First-principles data

crystal & system & functional & remark & interfacial Zr–W contact density (Zr in the film, W in the electrode) [per nm²] & minimum Zr(film)–W(electrode) interatomic distance d_min [Å] & average Zr(film)–W(electrode) bond length [Å] \\
\hline
ferroelectric o-phase (Pca21) Hf0.5Zr0.5O2 (001) layer between two grounded W (110) contacts & 8 cation planes thick, ordered alloy, bcc W strained to fit the film, single domain, polarization counted from cubic fluorite, with Si in place of all the outermost cations at its top interface, polarized toward the top interface, at the interface that the polarization points away from & r2SCAN+rVV10 & not checked against measurements & 13.9 & 2.93 & 3.40 \\